Compound & Space group & Case & Functional & Result \\
\hline
ordered Sc$_{2}$P$_{0.5}$As$_{0.5}$Bi & No. 10 & at a pressure of 0.5 GPa & r²SCAN & a-axis length 6.877 Å; length of lattice vector b 3.967 Å; cell length c 7.108 Å; volumetric mass density 6.365 g/cm^3; average nearest-neighbor distance 2.774 Å; d$_{min}$(Sc–first shell) 2.699 Å \\
silver manganese tin sulfide (Ag$_{2}$MnSnS$_{4}$) & No. 121 & - & MACE-MPA-0 (machine-learned potential) & maximum phonon frequency at Γ (simulation cell) 356.1 cm⁻¹ \\